{"compound": "an N dangling bond (backed by three Ga) with added F near the interface of SiO2 on the polar faces of Al0.25Ga0.75N", "system": "1.1 Å into the Al0.25Ga0.75N from interface 2, the N face, (000-1), of Al0.25Ga0.75N against SiO2", "method": "HSE06", "remark": "one site in one model; the passivant doesn't stay bonded at the defect; the defect moves or rebonds away from this site", "net spin moment (charge state -2) [μB]": 0.00, "length of the F atom's shortest bond, to Si (charge state -2) [Å]": 1.773, "intrinsic atomic orbital (IAO) charge of the F atom (charge state -2) [e]": -0.52}
{"compound": "missing O atom near the interface of amorphous ZrO2 with amorphous Al2O3", "system": "site in the amorphous Al2O3 film, 4.1 Å off interface 1, CN = 3 (Al)", "method": "HSE06", "remark": "one site in one model", "net spin moment (charge state +2) [μB]": 0.00, "shortest distance across the vacancy, Al-Al (charge state +2) [Å]": 3.20}
{"compound": "Ge_Ga substituent at a Ga dangling-bond site with three N back-bonds near the Si3N4/polar-GaN interfaces", "system": "0.6 Å inside GaN from interface 1, Si3N4/GaN on the (0001) Ga face", "method": "HSE06", "remark": "one site in one model", "net spin moment (charge state +1) [μB]": 1, "length of the Ge atom's shortest bond, to N (charge state +1) [Å]": 1.882, "intrinsic atomic orbital (IAO) charge of the Ge atom (charge state +1) [e]": 0.95, "largest Hirshfeld spin of one atom, on Ge (charge state +1) [μB]": 0.50}
{"compound": "interstitial Na near the interface of amorphous HfO2 on amorphous InGaZn4O7", "system": "1.0 Å into the amorphous InGaZn4O7 from interface 2, bonded to 6 O + 1 Zn at charge +1", "method": "HSE06", "remark": "one site in one model; the defect moves or rebonds away from this site", "net spin moment (charge state +1) [μB]": 0.00, "length of the Na atom's shortest bond, to O (charge state +1) [Å]": 2.233, "intrinsic atomic orbital (IAO) charge of the Na atom (charge state +1) [e]": 0.73}
{"compound": "V_O defect in the vicinity of the interface between HfO2 and the Ga-terminated (001) surface of GaAs", "system": "0.4 Å into the amorphous HfO2 from interface 2, the lower cation-terminated (001) face of GaAs against HfO2, at a site bonded to 2 Ga + 1 Hf", "method": "HSE06", "remark": "one site in one model", "net spin moment (charge state -2) [μB]": 0.00, "shortest distance across the vacancy, Ga-Hf (charge state -2) [Å]": 3.76}
{"compound": "interstitial Si near the interface of HfO2/SiO2 on Si(001)", "system": "1.3 Å into the amorphous HfO2 from interface 2, the first interface of SiO2 with HfO2, bonded to 1 Hf + 3 O at charge +2, bonded to 3 O + 1 Si at charge 0", "method": "HSE06", "remark": "one site in one model", "net spin moment (charge state 0) [μB]": 0.00, "length of the Si atom's shortest bond, to O (charge state 0) [Å]": 1.733, "intrinsic atomic orbital (IAO) charge of the Si atom (charge state 0) [e]": 0.62}
{"compound": "interstitial Ga near the interface of amorphous Al2O3 on amorphous InGaZn4O7", "system": "0.2 Å into the amorphous Al2O3 from interface 1, bonded to 4 O at charge +3, bonded to 3 O + 2 Zn at charge +1", "method": "HSE06", "remark": "one site in one model", "net spin moment (charge state +2) [μB]": 1, "length of the Ga atom's shortest bond, to O (charge state +2) [Å]": 1.837, "intrinsic atomic orbital (IAO) charge of the Ga atom (charge state +2) [e]": 0.61, "largest Hirshfeld spin of one atom, on Ga (charge state +2) [μB]": 0.29}
{"compound": "Al on Si's site near the interface of SiO2 on the polar faces of 4H-SiC", "system": "5.9 Å into the 4H-SiC from interface 1, the Si face, (0001), of 4H-SiC against SiO2, at a site bonded to 4 C", "method": "HSE06", "remark": "one site in one model", "net spin moment (charge state -1) [μB]": 0.00, "length of the Al atom's shortest bond, to C (charge state -1) [Å]": 1.935, "intrinsic atomic orbital (IAO) charge of the Al atom (charge state -1) [e]": 0.77}
{"compound": "Ga substituting for As near the pseudomorphic In0.5Ga0.5As/InP(001) interface", "system": "in the In0.5Ga0.5As, 1.0 Å away from interface 1, site bonded to 1 gallium and 3 indium atoms", "method": "HSE06", "remark": "one site in one model", "net spin moment (charge state +2) [μB]": 0.00, "length of the Ga atom's shortest bond, to Ga (charge state +2) [Å]": 2.418, "intrinsic atomic orbital (IAO) charge of the Ga atom (charge state +2) [e]": -0.01}
{"compound": "an N vacancy near the interface of pseudomorphic Al0.5Ga0.5N on GaN(0001)", "system": "6.1 Å into the GaN from interface 2, the N face, (000-1), of GaN against Al0.5Ga0.5N, at a site bonded to 4 Ga", "method": "HSE06", "remark": "one site in one model", "net spin moment (charge state -1) [μB]": 0.00, "shortest distance across the vacancy, Ga-Ga (charge state -1) [Å]": 2.67}
{"compound": "an extra Ag atom in amorphous SiOₓ with x = 1.5", "system": "charge +1, mean over cells", "method": "r²SCAN", "remark": "the glass is a bond-switching model", "net spin moment (at the start of migration) [μB]": 0.0, "distance from Ag to its nearest atom (at the start of migration) [Å]": 2.31, "strain energy of the glass (at the start of migration) [eV]": 0.32}
{"compound": "phosphorus vacancy near the interface of HfO2 with the In-terminated (001) surface of InP", "system": "4.9 Å into the InP from interface 2, the lower cation-terminated (001) face of InP against HfO2, at a site bonded to 4 In", "method": "HSE06", "remark": "one site in one model", "net spin moment (charge state -1) [μB]": 0.00, "shortest distance across the vacancy, In-In (charge state -1) [Å]": 3.05}
{"compound": "one Si atom on free-standing graphene with a six-atom hole (one ring) whose 6 rim atoms are replaced by O", "system": "where it lands", "method": "r2SCAN+rVV10", "remark": "bonds of the sheet break open", "net spin moment [μB]": 0.00}
{"compound": "O vacancy near the SiO2-on-Si(001) interface after H addition to the defect", "system": "0.5 angstroms inside the SiO2 (amorphous) from interface 1", "method": "HSE06", "remark": "one site in one model", "net spin moment (charge state +1) [μB]": 0.00, "length of the H atom's shortest bond, to Si (charge state +1) [Å]": 1.550, "intrinsic atomic orbital (IAO) charge of the H atom (charge state +1) [e]": -0.18}
{"compound": "missing O atom near the interface of amorphous Al2O3 with amorphous SiO2", "system": "site in the amorphous Al2O3 film, 3.2 Å off interface 2, CN = 3 (Al)", "method": "HSE06", "remark": "one site in one model", "net spin moment (charge state +2) [μB]": 0.00, "shortest distance across the vacancy, Al-Al (charge state +2) [Å]": 3.33}
{"compound": "isolated Cr adatom on an unsupported InSe monolayer", "method": "HSE06", "remark": "such sites, shapes and spins missed their lab check", "net spin moment (charge +2) [μB]": 4, "distance from the Cr atom to its nearest neighbour, Se (charge +2) [Å]": 2.48, "height of the Cr atom above the sheet's outer atomic plane (charge +2) [Å]": 1.08, "Bader charge of the Cr atom (charge +2) [e]": 1.14, "net spin moment (charge +1) [μB]": 5, "distance from the Cr atom to its nearest neighbour, Se (charge +1) [Å]": 2.66}
{"compound": "O vacancy with extra NH, near the a-Al2O3/a-In3GaZn2O8 interface", "system": "0.4 angstroms inside the In3GaZn2O8 (amorphous) from interface 1", "method": "HSE06", "remark": "one site in one model; the passivant doesn't stay bonded at the defect; its depth differs with its charge", "net spin moment (charge state +5) [μB]": 1, "largest Hirshfeld spin of one atom, on N (charge state +5) [μB]": 0.62}
{"compound": "Cr adsorbed on a freestanding phosphorene monolayer", "method": "HSE06", "remark": "the same atoms are lower as another defect; the spin is unsure; such sites, shapes and spins missed their lab check", "net spin moment (charge 0) [μB]": 6}
{"compound": "an O vacancy with added H near the interface of SiO2 on the polar faces of GaN", "system": "1.2 Å into the amorphous SiO2 from interface 1, the Ga face, (0001), of GaN against SiO2", "method": "HSE06", "remark": "one site in one model", "net spin moment (charge state +1) [μB]": 0.00, "length of the H atom's shortest bond, to Ga (charge state +1) [Å]": 1.548, "intrinsic atomic orbital (IAO) charge of the H atom (charge state +1) [e]": -0.11}
{"compound": "Ga vacancy near the interface between HfO2 and GaN(0001)", "system": "in GaN, 1.6 Å from interface 2 (GaN (000-1), N face, against HfO2), 4 N neighbours", "method": "HSE06", "remark": "one site in one model", "net spin moment (charge state -3) [μB]": 0.00, "shortest distance across the vacancy, N-N (charge state -3) [Å]": 3.11}
{"compound": "C_O+H near the a-SiO2/a-InGaZnO4 interface (model 2)", "system": "6.6 angstroms inside the InGaZnO4 (amorphous) from interface 1", "method": "HSE06", "remark": "one site in one model", "net spin moment (charge state +2) [μB]": 1, "largest Hirshfeld spin of one atom, on C (charge state +2) [μB]": 0.40}
{"compound": "H_i near the a-HfO2/1L-WSe2 interface", "system": "interface 2, 0.4 Å deep in monolayer WSe2, binds 1 O when in charge state +1 and 2 Hf when in charge state -1", "method": "HSE06+D3(BJ)", "remark": "one site in one model", "net spin moment (charge state 0) [μB]": 1, "length of the H atom's shortest bond, to Se (charge state 0) [Å]": 1.554, "intrinsic atomic orbital (IAO) charge of the H atom (charge state 0) [e]": 0.05, "largest Hirshfeld spin of one atom, on W (charge state 0) [μB]": 0.63}
{"compound": "Sb_Bi defect in a free-standing BiOCl monolayer", "method": "HSE06", "remark": "such sites, shapes and spins missed their lab check", "net spin moment (charge +2) [μB]": 0.0, "distance from the Sb atom to its nearest neighbour, O (charge +2) [Å]": 2.00, "Bader charge of the Sb atom (charge +2) [e]": 2.81, "net spin moment (charge +1) [μB]": 1, "distance from the Sb atom to its nearest neighbour, O (charge +1) [Å]": 2.05, "Bader charge of the Sb atom (charge +1) [e]": 2.34}
{"compound": "one F atom on free-standing graphene with a four-atom hole (one C and its three neighbours) whose 6 rim atoms each carry one H", "system": "where it lands", "method": "rev-vdW-DF2 on r2SCAN+rVV10 geometries", "net spin moment [μB]": 1}